DFT results

a-InGaZnO₄ at a low density of 5.53 g/cm³, O atom (bonded to 2 In, 1 Ga and 1 Zn; 3.53 Å from the defect) at an O vacancy holding one H (charge -1; as H on metal; the missing O was bonded to 2 In and 1 Ga; nearest metals In at 1.4 Å, In at 2.1 Å, Ga at 2.7 Å, Ga at 3.2 Å and Zn at 3.2 Å) by r2SCAN (remark: such values missed their lab check; a learned potential made the glass; it may ionize in a larger cell; metals trap two of the electrons, and in HSE06 such forms are almost never as stable as charge +1) => ¹⁷O quadrupole coupling constant (C_Q) -2.96 MHz, electric field gradient asymmetry parameter 0.89
amorphous oxide with a metal composition of In:Ga:Zn = 1:3:2, O atom (bonded to 1 Ga and 2 Zn at 1.87 to 1.91 Å), defect-free, quenched sample 5 by LAK on r2SCAN geometries (remark: such values missed their lab check; a learned potential made the glass) => ¹⁷O quadrupole coupling constant (C_Q) 4.48 MHz
amorphous In-Ga-Zn oxide (In:Ga:Zn = 3:1:1), O atom (bonded to 2 In and 1 Ga at 1.83 to 2.12 Å), defect-free, quenched sample 3 by r2SCAN (remark: such values missed their lab check; a learned potential made the glass) => ¹⁷O quadrupole coupling constant (C_Q) 4.47 MHz, electric field gradient asymmetry parameter 0.03
amorphous oxide with a metal composition of In:Ga:Zn = 2:1:3, O atom (bonded to 2 In and 1 Ga; 1.78 Å from the defect) at interstitial H (charge +1; as a hydroxyl; nearest metals Ga at 2.4 Å, In at 2.6 Å, In at 2.7 Å, In at 2.8 Å and In at 3.1 Å) by r2SCAN (remark: such values missed their lab check; a learned potential made the glass) => ¹⁷O quadrupole coupling constant (C_Q) 3.92 MHz, electric field gradient asymmetry parameter 0.41